Calculated properties

When Mg2Zr3TiC2 (R3m) is calculated with r²SCAN, the net magnetic moment μ is 0.00 Bohr magnetons per atom.